Calculated properties

Formula & Symmetry & System & Theory & Computed electronic band gap [eV] \\
\hline
CmCl3(0001) slab & P6_3/m, #176 & 8.2 Å thick film & hybrid DFT (HSE06) & 5.49 \\